Relaxed structures from a DFT study of an adatom of Nb on free-standing monolayer 2H-WS2

They can include metastable forms and reference structures, such as a clean host or a free molecule. Learned potentials proposed many of the starting structures, and made any amorphous part.

A slab (NbS72W36, net moment 5 μB), relaxed in rev-vdW-DF2:
109
Lattice="19.0394 0 0 -9.5197 16.4886 0 0 0 19" pbc="T T F"
S 3.172 1.831 7.197
S 6.342 1.833 7.18
S 9.52 1.833 7.173
S 12.697 1.833 7.181
S 15.867 1.831 7.197
S -1.585 4.571 7.189
S 1.585 4.571 7.189
S 4.759 4.576 7.18
S 7.933 4.58 7.173
S 11.107 4.579 7.173
S 14.281 4.575 7.181
S -3.173 7.326 7.173
S 0 7.322 7.176
S 3.173 7.326 7.173
S 6.347 7.328 7.172
S 9.52 7.329 7.173
S 12.692 7.327 7.172
S -4.761 10.077 7.173
S -1.587 10.076 7.17
S 1.587 10.076 7.17
S 4.762 10.077 7.173
S 7.937 10.079 7.18
S 11.103 10.079 7.18
S -6.353 12.829 7.189
S -3.178 12.827 7.176
S 0 12.825 7.17
S 3.179 12.827 7.177
S 6.354 12.83 7.189
S 9.52 12.825 7.197
S -4.768 15.576 7.189
S -1.588 15.573 7.173
S 1.589 15.573 7.173
S 4.768 15.576 7.19
S 0 1.804 7.252
S -7.957 15.586 7.252
S 7.957 15.586 7.252
W 9.52 0 8.747
W 7.935 2.749 8.75
W 6.348 5.497 8.75
W 9.52 5.496 8.748
W -4.76 8.244 8.747
W -1.587 8.245 8.748
W 1.587 8.245 8.747
W 4.76 8.244 8.747
W 7.933 8.242 8.75
W 11.107 8.242 8.75
W -3.172 10.991 8.748
W 0 10.992 8.745
W 3.172 10.991 8.747
W -1.585 13.74 8.748
W 1.586 13.74 8.748
W 0 -0.001 8.847
W 3.191 0.011 8.782
W 6.352 0 8.755
W 12.688 0 8.756
W 15.849 0.01 8.783
W 11.104 2.749 8.75
W 1.605 2.757 8.782
W 4.764 2.75 8.765
W 14.275 2.75 8.765
W 17.435 2.757 8.783
W -3.176 5.501 8.756
W 0 5.497 8.763
W 3.176 5.501 8.755
W 12.691 5.497 8.75
W -6.343 10.987 8.755
W 6.344 10.987 8.755
W 9.52 10.987 8.765
W -4.758 13.739 8.762
W 4.759 13.739 8.763
W 7.934 13.72 8.782
W 11.106 13.72 8.782
S 6.357 1.833 10.332
S 9.52 1.831 10.325
S 12.682 1.833 10.332
S -1.596 4.605 10.344
S 1.597 4.605 10.343
S 4.766 4.588 10.331
S 7.935 4.581 10.324
S 11.104 4.581 10.324
S 14.273 4.588 10.332
S -3.174 7.335 10.326
S 0 7.336 10.327
S 3.175 7.335 10.325
S 6.346 7.328 10.324
S 9.52 7.326 10.324
S 12.694 7.328 10.324
S -4.754 10.071 10.325
S -1.585 10.077 10.322
S 1.585 10.077 10.322
S 4.754 10.071 10.325
S 7.929 10.066 10.331
S 11.111 10.066 10.332
S -6.329 12.803 10.343
S -3.166 12.82 10.327
S 0 12.822 10.322
S 3.166 12.82 10.327
S 6.33 12.803 10.343
S -4.733 15.568 10.343
S -1.58 15.57 10.326
S 1.58 15.57 10.326
S 4.734 15.568 10.344
S 3.19 1.841 10.358
S 15.85 1.841 10.359
S 0.001 1.946 10.437
S 9.52 12.806 10.358
S -7.833 15.515 10.437
S 7.834 15.515 10.437
Nb 0.002 -0.002 11.83

A slab (NbS72W36, charge -1, net moment 4 μB), relaxed in rev-vdW-DF2:
109
Lattice="19.0394 0 0 -9.5197 16.4886 0 0 0 19" pbc="T T F"
S 3.174 1.829 7.224
S 6.349 1.83 7.217
S 9.524 1.83 7.224
S 1.592 4.583 7.223
S 4.762 4.582 7.218
S 7.941 4.582 7.221
S 11.12 4.581 7.241
S -3.177 7.308 7.247
S -0.003 7.33 7.224
S 3.176 7.329 7.218
S 6.353 7.332 7.221
S 9.527 7.329 7.23
S 12.699 7.316 7.246
S -4.763 10.071 7.232
S -1.592 10.071 7.225
S 1.586 10.079 7.217
S 4.765 10.083 7.222
S 7.938 10.083 7.231
S 11.107 10.077 7.236
S -6.352 12.824 7.232
S -3.178 12.821 7.224
S -0.003 12.825 7.219
S 3.174 12.829 7.224
S 6.354 12.837 7.241
S 9.512 12.836 7.247
S -7.952 15.579 7.247
S -4.767 15.571 7.225
S -1.588 15.57 7.219
S 1.593 15.576 7.231
S -0.015 1.841 7.279
S 12.711 1.832 7.259
S 15.891 1.847 7.339
S -1.587 4.562 7.279
S 14.281 4.559 7.272
S 4.769 15.589 7.259
S 7.915 15.585 7.272
W 3.175 0.002 8.808
W 4.767 2.748 8.793
W 7.932 2.747 8.794
W 11.097 2.744 8.811
W 1.611 2.763 8.808
W 0.024 5.51 8.808
W 3.18 5.5 8.798
W 6.351 5.498 8.793
W 9.521 5.496 8.805
W 12.695 5.492 8.833
W 15.857 5.485 8.834
W -4.758 8.248 8.815
W -1.584 8.244 8.808
W 4.764 8.248 8.793
W 7.936 8.246 8.801
W 11.108 8.244 8.811
W 1.59 8.251 8.794
W -6.345 10.993 8.809
W -3.174 10.992 8.802
W -0.003 10.993 8.794
W 3.172 10.992 8.794
W 6.347 10.994 8.805
W 9.521 10.994 8.812
W -7.929 13.74 8.815
W -4.76 13.74 8.802
W -1.59 13.739 8.795
W 1.58 13.738 8.799
W 4.752 13.735 8.811
W 7.93 13.745 8.834
W -3.174 16.486 8.794
W -0.005 16.484 8.799
W 3.165 16.484 8.829
W 9.506 16.486 8.834
W 14.264 2.744 8.873
W -1.559 2.763 8.871
W 6.335 16.478 8.874
S 3.197 1.835 10.38
S 6.35 1.83 10.369
S 9.505 1.826 10.376
S 12.643 1.823 10.412
S 1.604 4.59 10.387
S 4.768 4.582 10.369
S 7.93 4.578 10.372
S 11.095 4.578 10.391
S 14.276 4.587 10.435
S -3.172 7.339 10.392
S 0.014 7.346 10.38
S 3.179 7.334 10.369
S 6.347 7.328 10.37
S 9.517 7.328 10.38
S 12.692 7.335 10.394
S -4.757 10.083 10.386
S -1.585 10.08 10.376
S 1.586 10.08 10.369
S 4.757 10.075 10.372
S 7.932 10.074 10.38
S 11.107 10.077 10.385
S -6.339 12.824 10.386
S -3.172 12.825 10.375
S -0.006 12.822 10.372
S 3.161 12.815 10.377
S 6.339 12.816 10.392
S 9.525 12.821 10.394
S 4.727 15.534 10.412
S -7.923 15.568 10.392
S -4.756 15.572 10.376
S -1.592 15.569 10.372
S 1.568 15.562 10.384
S 7.938 15.567 10.435
S 0.089 1.821 10.479
S -1.552 4.661 10.479
S 15.595 1.676 10.692
Nb 17.355 2.69 11.783
